Computed values

At the rev-vdW-DF2 level, an ordered monolayer of the phosphonic acid C8H19O3P (R-PO(OH)2 → RPO3* + H2, R = octyl) on bare Ta(110) (4.35 molecules per nm², 1 per cell) shows a tail gauche bond count of 0 per cell, a mean number of surface anchoring bonds of 3 per molecule and a mean d(O_mol–Ta_surf) of 2.07 angstrom.
According to r²SCAN, the complex formed by a nitrogen atom occupying a carbon lattice site and a gallium atom occupying a silicon lattice site (N_C–Ga_Si) in 4H-SiC in P63mc, no. 186 (4H polytype, 0 charge state, Si site with 4 C neighbors at 1.89–1.90 Å and C site with 4 Si neighbors at 1.88–1.90 Å) (remark: such values missed their lab check) has a Si 2p binding-energy shift from the defect-free crystal in the initial-state approximation (average of 3 atoms 2.4 Å from the defect center) of 0.57 eV, a C 1s binding-energy shift from the defect-free crystal in the initial-state approximation (average of 3 atoms 2.5 Å from the defect center) of -0.38 eV, a C 1s binding-energy shift from the defect-free crystal in the initial-state approximation (average of 2 atoms 3.2 Å from the defect center) of 0.14 eV, a Si 2p binding-energy shift from the defect-free crystal in the initial-state approximation (average of 2 atoms 3.2 Å from the defect center) of -0.16 eV, a C 1s binding-energy shift from the defect-free crystal in the initial-state approximation (average of 3 atoms 3.8 Å from the defect center) of 0.10 eV and a Si 2p binding-energy shift from the defect-free crystal in the initial-state approximation (average of 3 atoms 3.9 Å from the defect center) of -0.14 eV.
At the PBEsol ΔSCF on r2SCAN+rVV10 geometries level, a Sn atom (in C2H7OSn; bonded to O and 2 C, and to O of the surface) of the adsorbed product of the step O-SnMe3* + H2O → O-SnMe2(OH)* + CH4 (earlier: SnMe4 binds at O-H and loses Me as CH4) on hydroxylated wurtzite ZnO(0001) (5.6 bridging OH/nm²) (coverage 0.92 × 10¹⁴ cm⁻²) (remark: not checked against measurements; the slab has an unscreened polarization field; the product may have lower forms) shows a core-level Sn 3d5/2 binding-energy shift (relative to Sn bonded to 4 C in gaseous SnMe4) of -1.38 eV.
According to LAK on r2SCAN geometries, an O atom (bonded to 2 In and 1 Ga; 3.39 Å from the defect) at an O vacancy with one H 2.5 Å away (charge -1; as H on metal; the missing O was bonded to 3 In and 1 Zn; the metals nearest to the vacant site are In at 1.6 Å, In at 1.8 Å, Zn at 2.7 Å, In at 2.7 Å and In at 3.3 Å) in amorphous In-Ga-Zn-O (In:Ga:Zn = 5:1:3) (remark: such values missed their lab check; a learned potential made the glass; metals trap two of the electrons, and in HSE06 such forms are almost never as stable as charge +1) has an electric quadrupole coupling constant C_Q of the O-17 nucleus of 3.82 MHz.
According to r2SCAN+rVV10, the band of the antisymmetric Ge-H stretch of GeH3 bonded to Sn (2 modes per cell) at the reacting site after the step Ge2H6(g) → GeH3* + GeH3* (at the two atoms of one dimer (bare Si and bare Sn)) on Si(001)-2×1 with adsorbed H on all spectator sites (cell area 2.4 nm²) (remark: the product may have lower forms) has an intensity-weighted mean harmonic frequency of 2147 cm^-1, an anharmonic frequency (Morse estimate) of 2070 cm^-1 and a harmonic frequency with H replaced by D of 1531 cm^-1.
At the HSE level, the complex formed by an oxygen interstitial and a zirconium atom occupying an yttrium lattice site (O_i–Zr_Y) in bixbyite Y2O3 (charge 0, spin 1/2, on the Y site with 6 O at a mean 2.28 Å, about C1 symmetry, nucleus: O with 1 Zr at 2.15 Å and 3 Y at 2.22 to 2.34 Å, 2.51 Å from the atom with the most spin) (remark: this charge is never the stable one) shows a site-projected net spin of p character (PAW sphere) of 0.016 electrons.
According to r²SCAN, Ge migration along the fcc Rh Σ11 (113)[1-10] symmetric tilt GB (remark: this method missed its lab check) has a segregation energy relative to the most stable site in bulk Rh (negative = favourable) of -0.30 eV.
At the r2SCAN+rVV10 level, the band of the symmetric C-H stretch of CH3 bonded to C (one mode per cell) at the reacting site after the step Pt(MeCp)Me3 → Pt(MeCp)Me2* + Me* on Ru(0001) covered by a quarter monolayer of hcp-hollow O in a (2×2) structure (cell area 1.0 nm²) (remark: not checked against measurements; the product may have lower forms) shows an out-of-plane IR intensity per cell of 10 km/mol.
According to RPBE//r2SCAN+rVV10, the reaction C2H5* + H* → C2H6(g) (recombinative desorption) at two top atoms that face each other across a trough (Al-C2H5 and As-H) on otherwise bare AlAs(110) (1.36 nm² surface cell) (remark: not checked against measurements) has an E_rxn to fully separated products of -0.99 eV, a reaction energy ΔE before by-product desorption, products adsorbed of -0.78 eV and an energy needed to release the adsorbed product into the gas phase of -0.20 eV.
According to r2SCAN on HSE06 geometries, Y on Al's site next to Y on Al's site in wurtzite AlN in P63mc (charge -1, spin 1/2, about Cs symmetry, nucleus: Y with 5 N at 2.15 to 3.03 Å, part of the defect and with the most spin, mean of 2 alike) has a ∫(ρ↑ − ρ↓) dV over the atom's Voronoi cell of 0.230 electrons.
At the r2SCAN-D4/SMD//B3LYP-D4 level, the aqueous oxidation of the Ge-Ge bond of Ge(OH)3-GeH3 (a cluster model of germanium) by H2O2 with F⁻ (3 further explicit waters, etchant at 1 mol/L, its parts already together, multistep oxidation) (remark: this method missed its lab check; the change with temperature is unreliable; ωB97M-V's barriers for Ge and SiGe are far above those from measured etch rates) shows a log10 of the Eyring rate constant per bond (s⁻¹) at 80 °C and 1 M preassociated etchant of 2.3.
According to LAK on r2SCAN geometries, a Zn atom (bonded to 4 O; 3.62 Å from the defect) at an O vacancy holding one H (charge -1; as H on metal; the missing O was bonded to 2 In and 2 Zn; nearest metals Zn at 1.8 Å, Zn at 1.9 Å, In at 2.4 Å, In at 3.1 Å and Zn at 3.5 Å) in amorphous In-Ga-Zn-O (In:Ga:Zn = 2:1:3) (remark: such values missed their lab check; a learned potential made the glass; the structure isn't a minimum in HSE06; it may ionize in a larger cell; metals trap two of the electrons, and in HSE06 such forms are almost never as stable as charge +1) has a ⁶⁷Zn quadrupole coupling constant (C_Q) of 20.3 MHz.
At the rev-vdW-DF2//r2SCAN+rVV10 level, the ligand transfer F* + SiFCl3 → Cl* + SiF2Cl2, which hands Cl to a top Al atom (originally bonded to 3 O and 3 F) on fluorinated α-Al2O3(0001) with 15.3 F/nm² (1.37 nm² surface cell) (remark: not checked against measurements; a surface atom is also pulled from its site; the product has a lower form) shows an overall reaction energy, separated reactants to separated products of 2.42 eV and an energy of the desorbed gaseous product relative to its adsorbed state of 0.65 eV.
At the DFT-LDA level, polar orthorhombic ZrO2 (space group Pca2₁) (+1% biaxially strained (011) film, homogeneous polarization reversal along the T-phase path) (remark: the same calculation in r2SCAN+rVV10 missed its lab check; real films switch at far lower fields) shows an ideal coercive field from the steepest point of the switching energy profile, forward of 11.1 MV/cm and an intrinsic coercive field for backward switching, from the steepest slope of the energy path of 11.1 MV/cm.
According to r²SCAN, the Σ17 (530)[001] symmetric tilt grain boundary in diamond-cubic Ge (remark: not checked against measurements) has a work of separation of the interface of 1.84 J/m^2.
According to a mean-field microkinetic model on RPBE//rev-vdW-DF2 (worse than guessing on published processes), thermal ALD of Ti5Si3 on Si/Ti-terminated Ti5Si3(0001) from Ti(N(CH3)2)2Cl2, then SiHCl3, then H2 (doses: 10 Pa for 2 s then 100 Pa for 10 s then 100 Pa for 10 s, with 5 s purges) (remark: this model missed its lab check; growth from the precursor alone may be false; the model has no sink for the precursor's carbon, so any that stays limits growth; some by-products' volatility is assumed; no growth of Ti5Si3; that may be false, as this functional puts deposition too far uphill) has a net number of Si atoms deposited per unit area per cycle at 100 °C of 0.00 atoms/nm² and a net number of Ti atoms deposited per unit area per cycle at 100 °C of 0.00 atoms/nm².
At the r2SCAN on HSE06 geometries level, Si on P's site in zinc-blende GaP in F-43m (charge 0, spin 1/2, about Cs symmetry, nucleus: Ga with 3 P at 2.34 to 2.36 Å and 1 Si at 2.45 Å, 2.45 Å from the atom with the most spin) (remark: probably depends on the cell's size; sensitive to the k-mesh) shows a ∫(ρ↑ − ρ↓) dV over the atom's Voronoi cell of 0.076 electrons.
According to r2SCAN+rVV10, 1L In2S2Se (α-In2Se3 prototype, bottom→top S-In-Se-In-S) (uniform P reversal with clamped lattice, initial state with the 4-coordinated metal below and the 6-coordinated metal above, s the all-atom path length) (remark: not checked against measurements) has an energy relative to the start at s = 2.21 Å of -60.7 meV per 5-atom cell and an energy relative to the start at s = 2.48 Å of -70.8 meV per 5-atom cell.
At the r²SCAN level, an O atom (neighbours Ga at 1.84 Å (which has 4 O), Ga at 1.88 Å (3 O), Ga at 1.92 Å (4 O); 3.19 Å from the defect) at an O vacancy holding one H (charge 0; as H on metal; the missing O was bonded to 1 Ga and 2 Zn; nearest metals Zn at 1.2 Å, Ga at 1.7 Å, Zn at 2.5 Å, Zn at 3.3 Å and Ga at 3.4 Å) in amorphous gallium zinc oxide with an atomic Ga:Zn ratio of 1:2 (remark: a learned potential made the glass; it may ionize in a larger cell; this form is never the stable one in HSE06) shows a spin-up minus spin-down s-electron count in the atomic PAW sphere of 0.004 electrons and a spin-up minus spin-down p occupancy of the atom's PAW sphere of 0.036 electrons.
At the binary-encounter-Bethe (BEB) theory on G0W0 levels//ωB97X-D3(BJ) level, gaseous NiF3 (name: nickel trifluoride) (remark: not checked against measurements) shows a σ_ion (total, electron impact, 200 eV) of 6.40 Å², a σ_ion (total, electron impact, 500 eV) of 4.50 Å² and a σ_ion (total, electron impact, 1000 eV) of 2.96 Å².
At the r2SCAN with half a core hole level, an O atom (neighbours Ga at 1.81 Å (which has 4 O), Ga at 1.92 Å (5 O), In at 2.12 Å (6 O)) in amorphous In-Ga-Zn-O (In:Ga:Zn = 2:3:1) (pristine, quenched model 1, 1 eV broadening, energies calibrated against the measured ZnO peak) (remark: such values missed their lab check; a learned potential made the glass) shows an oxygen K-edge XAS onset (0.25 Mb cross-section threshold) of 532.56 eV, an O K-edge XAS intensity-weighted average energy (IWAE, 528–548 eV) of 539.17 eV, an O K-edge XANES peak energy (peak 1 of 2) of 538.2 eV and an O K-edge XAS peak position (peak 2 of 2) of 544.0 eV.
According to rev-vdW-DF2, the reaction CH2CHCH* + O* → CHCHCH* + OH* on Pt(111) (remark: not checked against measurements) has a ΔEr (each adsorbed species calculated separately) of 0.17 eV.
According to TASK, an O vacancy with 2 F atoms added near the interface between orthorhombic HfO2(100) and amorphous SiO2 (0.7 Å deep in the o-phase HfO2, relative to interface 1) (remark: one site in one model; includes a wider rearrangement of the stack; involves a charge at which the stack's own anions bond to each other; the same calculation in HSE06 missed its lab check) has an ε(+2/+1) above the valence band of orthorhombic-phase HfO2 of 0.24 eV.
According to r²SCAN, an O atom (bonded to 2 In, 1 Ga and 1 Zn; 3.37 Å from the defect) at an O vacancy with one H 2.6 Å away (charge -1; as H on metal; the missing O was bonded to 2 In and 2 Zn; the metals nearest to the vacant site are In at 1.6 Å, In at 1.9 Å, Zn at 2.6 Å, Zn at 2.7 Å and Zn at 2.9 Å) in amorphous In-Ga-Zn-O (In:Ga:Zn = 5:1:6) (remark: such values missed their lab check; a learned potential made the glass; it may ionize in a larger cell; metals trap two of the electrons, and in HSE06 such forms are almost never as stable as charge +1) has an electric quadrupole coupling constant C_Q of the O-17 nucleus of 3.53 MHz and an asymmetry ηQ of the quadrupole coupling tensor of 0.34.
At the r2SCAN+rVV10 level, an antimony adatom on molybdenum (211) (remark: not checked against measurements; the slab's magnetism may be an artefact) shows an adatom adsorption energy E_ads (gas-phase atom as zero, negative if bound) of -5.331 eV.
According to HSE, the complex formed by nitrogen in an interstitial position and a titanium atom occupying a hafnium lattice site (N_i–Ti_Hf) in monoclinic HfO2 in P21/c, no. 14 (net spin moment: 0 μB for charge +3, 1 μB for charge +2, metastable defect configuration for charge +2) (remark: it has rearranged away from the named sites; such values missed their lab check) has a reorganization energy in charge state +3, from the optimized geometry of charge state +2 of 1.06 eV, a S (q = +3, from the q = +2 geometry) of 21, an energy of the effective phonon mode at charge +3, 1D configuration coordinate for the +3/+2 transition of 43 meV, a reorganization energy in charge state +2, from the optimized geometry of charge state +3 of 1.08 eV, a S (q = +2, from the q = +3 geometry) of 23 and an energy of the effective phonon mode at charge +2, 1D configuration coordinate for the +3/+2 transition of 41 meV.
At the r²SCAN level, the 11 O atoms (those within 4 Å of the defect) at an O vacancy (charge 0; the missing O was bonded to 2 Ga and 1 Zn; nearest metals Zn at 1.4 Å, Ga at 1.7 Å, Ga at 3.0 Å, Ga at 3.1 Å and Ga at 3.4 Å) in amorphous Ga-Zn oxide (Ga:Zn = 1:1) (remark: not checked against measurements; a learned potential made the glass) shows an average O 1s XPS binding-energy shift (initial-state approximation, referenced to the same atoms without the defect) of -0.08 eV.
At the HSE level, Pt on Si's site near the interface of pseudomorphic Si0.75Ge0.25 on Si(001) (1.9 Å from interface 1 into the Si, bonded to 4 Si atoms) (remark: one site in one model) shows a vertical charge transition level above the Si0.75Ge0.25 VBM (charge +1 → 0) of 0.19 eV, a Franck-Condon relaxation energy in charge state 0 after the vertical transition from +1 of 0.16 eV, a vertical charge transition level above the Si0.75Ge0.25 VBM (charge 0 → +1) of -0.11 eV, a Franck-Condon relaxation energy in charge state +1 after the vertical transition from 0 of 0.14 eV and a configuration coordinate displacement ΔQ for the +1/0 transition of 2.4 amu^½ Å.
According to HSE06 on r2SCAN+rVV10 geometries, N,H-codoped polar orthorhombic HfO2 (Pca2_1) with N on 1.56% and H on 1.56% of the anion sites (mechanically free Hf32O62NH cell, single-domain switching, spacer layers turning polar and polar layers nonpolar) (remark: another path to the same state is lower) has a calculated bandgap (at the transition state) of 5.25 eV.
According to r²SCAN, interstitial Mo in a-SiOₓ with stoichiometry parameter x = 1.5 (0 charge state, average over supercells) (remark: not checked against measurements; the glass is a bond-switching model; an electronic state is unsure) has an overall barrier to travel 10 Å from the most stable position of 3.58 eV.
According to PW6B95-D3(BJ)//ωB97X-D3(BJ), the reaction of gaseous Mo(CH2CHCH2)Cp(CO)2 with SiCl4 to give MoCpCl(CO)2 and SiCl3CH2CHCH2 (remark: not checked against measurements) has a ΔH_rxn at 298 K of 89.6 kJ mol⁻¹.
According to HSE06 on r2SCAN geometries, a Zn atom (bonded to 3 O; to 4 O without the defect; 1.54 Å from the defect) at an O vacancy with one H 2.2 Å away (charge -1; as H on metal; the missing O was bonded to 1 In and 3 Zn; the metals nearest to the vacant site are Zn at 1.5 Å, In at 1.9 Å, Zn at 2.4 Å, Zn at 2.5 Å and Zn at 3.7 Å) in amorphous In-Ga-Zn oxide (In:Ga:Zn = 2:1:2) (remark: such values missed their lab check; a learned potential made the glass; metals trap two of the electrons, and in HSE06 such forms are almost never as stable as charge +1) has a ⁶⁷Zn quadrupole coupling constant (C_Q) of 12.6 MHz.